IrRh5Co8 [C2] was studied in HSE (remark: doubtful: it includes the strain energy of another functional's geometry), where its heat of formation equals -0.11 eV per atom.